DFT results

r²SCAN ΔSCF on r²SCAN+rVV10 geometries run on pristine (001) facet of C54-type TiSi₂, surface Ti atom (bonded to 8 Si, and to Cl of the adsorbate; 0.1 Å above the adsorbate-free surface's top heavy atom) beside reacted ClF3 (split into Cl (on Ti) and 3 × F (on Ti)), θ = 0.64 nm⁻² (remark: its lab check passed, but had no case like this; the thin slab distorts; the surface is metastable, as it has a lower form; its calibration, in a metal, may not carry over; other products may be lower) finished: EB(Ti 2p3/2) (EF = 0, calibrated to one experimental line) = 454.32 eV
PBEsol ΔSCF on r²SCAN+rVV10 geometries run on bare (100) face of TiN, surface Ti atom (bonded to 5 N, and to Si of the adsorbate; level with the adsorbate-free surface's top heavy atom) beside the adsorbed product of the step SiMe2(NMe2)2 → SiMe2(NMe2)* + NMe2*, θ = 0.86 nm⁻² (remark: its lab check passed, but had no case like this; its calibration, in a metal, may not carry over; the product may have lower forms) finished: EB(Ti 2p3/2) (EF = 0, calibrated to one experimental line) = 454.71 eV